Computed values

[AM05+SOC] Cu2NbPt (#123): DOS within ~0.2 eV of E_F = 1.194 states/eV per atom